Calculated properties

formula & space group & case & functional & remark & result & expt. \\
\hline
wurtzite GaN & P63mc, #186 & Os_Ga defect, spin magnetic moments of 2 and 1 μB in charge states +3 and +2, respectively & HISS & this method missed its lab check & (3+/2+) charge transition level above the VBM 0.57 eV; (3+/2+) charge transition level below the CBM 3.48 eV & - \\
Pt-substitutional Ag in freestanding ML 1T-PtS2 & - & - & HSE06 & the defect holds the carrier little better than the perfect sheet does; such values missed their lab check & (-/2-) charge transition level above the VBM 2.93 eV; (-/2-) charge transition level below the CBM -0.24 eV; absolute (-1/-2) transition level (vacuum level = 0) -4.09 eV & - \\
trigonal Te & P3121 & interstitial As & r2SCAN+rVV10 with HSE06 band edges & an unsure finite-size correction; a lower state may be missing; spin-orbit coupling matters here, and is left out; a charge may not be stable; this method missed its lab check & (3+/+) charge transition level above the VBM 0.15 eV; (3+/+) charge transition level below the CBM 0.46 eV; (+/0) charge transition level above the VBM 0.39 eV; (+/0) charge transition level below the CBM 0.22 eV; (0/-) charge transition level above the VBM 0.43 eV; (0/-) charge transition level below the CBM 0.18 eV & - \\
4H-SiC & P63mc, #186 & Fe_i defect, spin magnetic moments of 2 and 1 μB in charge states 0 and -1, respectively & HISS & this method missed its lab check & (0/-) charge transition level above the VBM 3.15 eV; (0/-) charge transition level below the CBM 0.53 eV & - \\
zinc-blende GaP & - & C_i defect & r2SCAN with HSE06 band edges & a lower state may be missing & (+/0) charge transition level above the VBM 0.94 eV; (+/0) charge transition level below the CBM 1.32 eV; (0/-) charge transition level above the VBM 1.47 eV; (0/-) charge transition level below the CBM 0.79 eV & - \\
interstitial Se atom located within the sheet of suspended single-layer Janus 2H-WSSe & - & - & dielectric-dependent range-separated hybrid r2SCAN & the same atoms are lower as another defect; such values missed their lab check & (2+/+) charge transition level above the VBM 0.24 eV; (2+/+) charge transition level below the CBM 2.53 eV; absolute (+2/+1) transition level (vacuum level = 0) -5.88 eV; (+/0) charge transition level above the VBM 0.68 eV; (+/0) charge transition level below the CBM 2.09 eV; absolute (+1/0) transition level (vacuum level = 0) -5.44 eV & - \\
zinc-blende BAs & - & Al_i defect & G0W0@r2SCAN + r2SCAN relaxation energies & a lower state may be missing; an unsure finite-size correction; not converged with the cell's size; not checked against measurements & (3+/2+) charge transition level above the VBM 0.57 eV & - \\
c-Si & - & Ti_i defect, lowest formation energy configuration for each q & DD-r2SCAN & - & (+/0) charge transition level above the VBM 0.98 eV; pressure coefficient of the energy separation from the VBM up to the (+1/0) level -20 meV/GPa; pressure coefficient of the (+1/0) transition level relative to the conduction band, as depth below the CBM 3 meV/GPa & Si (Fd-3m): defect level above the valence band = 0.89 eV (for Ti, donor (0/+), interstitial) \\
a-In-Ga-O (In:Ga = 1:2) containing an O_i defect & - & at a site where it relaxes in charge state 0 to a peroxide ion, with O–Ga bonds of 1.90 and 2.05 Å on one O and 1.97 and 2.01 Å on the other & HSE06 & a learned potential made the glass; not checked against measurements, and a related check on crystals missed; one site in one model; includes a lasting rearrangement of the glass & (0/2-) charge transition level above the VBM 1.69 eV & - \\
CO-for-S substitution in a suspended 2H-MoS2 monolayer & - & - & rev-vdW-DF2 & such values missed their lab check & (+/0) charge transition level above the VBM -0.15 eV; (+/0) charge transition level below the CBM 1.87 eV; absolute (+1/0) transition level (vacuum level = 0) -6.31 eV; (0/-) charge transition level above the VBM 1.10 eV; (0/-) charge transition level below the CBM 0.63 eV; absolute (0/-1) transition level (vacuum level = 0) -5.06 eV & - \\
B-Ta2O5 & - & Ru_i defect & r2SCAN with HSE06 band edges & a lower state may be missing; less sure for a partly filled d or f shell; a charge may not be stable; the host's gap is unsure & (3+/2+) charge transition level above the VBM 2.20 eV; (3+/2+) charge transition level below the CBM 2.54 eV & - \\
interstitial Cu in amorphous Zr2Al2O7 & - & mean over the most stable site of each cell & HSE06 on r2SCAN geometries & not checked against measurements; a learned potential made the glass; charge or spin leaves the guest in some cells & (+/-) charge transition level above the VBM 4.17 eV & - \\
free-standing 2H-WSe2 monolayer with Ga at the Se site & - & - & r2SCAN+rVV10 & such values missed their lab check & (-/2-) charge transition level above the VBM 2.33 eV; (-/2-) charge transition level below the CBM -0.62 eV; absolute (-1/-2) transition level (vacuum level = 0) -3.02 eV & - \\
ferroelectric LiNbO3 & R3c, #161 & Y_Nb defect & HSE06 & the host's gap is unsure & (4+/2+) charge transition level above the VBM 1.23 eV; (4+/2+) charge transition level below the CBM 4.00 eV; (2+/2-) charge transition level above the VBM 1.46 eV; (2+/2-) charge transition level below the CBM 3.77 eV & - \\
ferroelectric orthorhombic HfO2 & - & Co_i defect & HSE06 & a lower state may be missing; less sure for a partly filled d or f shell; the host's gap may be too narrow; this method missed its lab check & (3+/2+) charge transition level above the VBM 1.54 eV; (3+/2+) charge transition level below the CBM 4.53 eV; (2+/+) charge transition level above the VBM 2.80 eV; (2+/+) charge transition level below the CBM 3.28 eV; (+/0) charge transition level above the VBM 4.38 eV; (+/0) charge transition level below the CBM 1.69 eV & - \\
sinoite (Si2ON2) & - & Mo_i defect & DD-RSH-CAM & a lower state may be missing; less sure for a partly filled d or f shell; the host's gap may be too wide; this method missed its lab check & (-/3-) charge transition level above the VBM 6.84 eV; (-/3-) charge transition level below the CBM 1.27 eV & - \\
MgAl2O4 spinel & - & As_Mg defect & r2SCAN with HSE06 band edges & the host's gap may be too narrow & (+/0) charge transition level above the VBM 4.75 eV; (+/0) charge transition level below the CBM 2.43 eV; (0/-) charge transition level above the VBM 5.75 eV; (0/-) charge transition level below the CBM 1.43 eV & - \\
zinc-blende Ge0.5Si0.5 & - & Mn_Ge defect & HSE06 & less sure for a partly filled d or f shell; a charge may not be stable; this method missed its lab check & (-/2-) charge transition level above the VBM 0.86 eV; (-/2-) charge transition level below the CBM 0.23 eV & - \\
h-BN & P63/mmc, #194 & Fe_B defect & DD-RSH-CAM & less sure for a partly filled d or f shell; this method missed its lab check & (+/0) charge transition level above the VBM 0.96 eV; (+/0) charge transition level below the CBM 5.77 eV; (0/-) charge transition level above the VBM 4.71 eV; (0/-) charge transition level below the CBM 2.02 eV; (-/2-) charge transition level above the VBM 6.40 eV; (-/2-) charge transition level below the CBM 0.33 eV & - \\
ordered Hf0.5Zr0.5O2 & Pc, #7 & F_O defect, atomically ordered alloy, global-minimum geometry for each charge state q & DD-r2SCAN & its two charges lie on unlike sites or axes; not checked against measurements & (+/0) charge transition level above the VBM 5.71 eV; pressure coefficient of the energy separation from the VBM up to the (+1/0) level 17 meV/GPa; pressure coefficient of the (+1/0) transition level relative to the conduction band, as depth below the CBM -3 meV/GPa & - \\
m-ZrO2 & - & Re_Zr defect, spin magnetic moments of 0 and 1 μB in charge states +3 and +2, respectively & HISS & this method missed its lab check & (3+/2+) charge transition level above the VBM 1.65 eV; (3+/2+) charge transition level below the CBM 4.49 eV & - \\
InGaZnO4 & P2/m, #10 & P_O defect, ordered cation arrangement, at the O site with 3 In and 1 Zn nearest neighbours, mean distance 2.12 Å, net magnetization 0 μB in charge state +7 and 1 μB in charge state +6, metastable structure in charge state +7 & HISS & it has rearranged away from the named sites; one charge is never the lowest (negative U); an unsure charge correction; this method missed its lab check & (7+/6+) charge transition level above the VBM 1.25 eV; (7+/6+) charge transition level below the CBM 2.79 eV & - \\
Se-substitutional C in freestanding ML 1T-ZrSe2 & - & - & HSE06 & depends on the cell's size; such values missed their lab check & (2+/0) charge transition level above the VBM 0.20 eV; (2+/0) charge transition level below the CBM 1.00 eV; absolute (+2/0) transition level (vacuum level = 0) -5.98 eV; (0/2-) charge transition level above the VBM 0.52 eV; (0/2-) charge transition level below the CBM 0.68 eV; absolute (0/-2) transition level (vacuum level = 0) -5.66 eV & - \\
rutile TiO2 & P42/mnm, #136 & Ag_Ti defect, spin state with total moment 0 μB for defect charge -1 and 1 μB for defect charge -2, metastable form of the defect at charge -2 & HSE06 & the spin is unsure; depends on the cell's size & (-/2-) charge transition level above the VBM 1.16 eV; (-/2-) charge transition level below the CBM 2.26 eV & - \\